DFT results

PbHfGeO5 (C2/c) was studied in r2SCAN+SOC, where its valence-band spin splitting equals 0.00 meV, its valence-band spin-splitting strength αv equals 0.00 eV Å, its magnitude of the conduction-band spin splitting equals 0.00 meV and its conduction-band spin-splitting coefficient α equals 0.00 eV Å.
SrCaMgSbAs (Cmc21) was studied in r2SCAN+SOC, where its valence-band spin splitting equals 0.00 meV, its valence-band spin-splitting strength αv equals 0.15 eV Å and its magnitude of the conduction-band spin splitting equals 0.00 meV.
orthorhombic TiCaN2 (Pmmn) was studied in r2SCAN+SOC, where its valence-band spin splitting equals 0.00 meV, its valence-band spin-splitting strength αv equals 0.00 eV Å, its magnitude of the conduction-band spin splitting equals 0.00 meV and its conduction-band spin-splitting coefficient α equals 0.00 eV Å.
Within r2SCAN+SOC, orthorhombic Sn2Pb4Sb2O13 (Imm2) is found to have a valence-band spin splitting of 2 meV and a magnitude of the conduction-band spin splitting of 0.00 meV.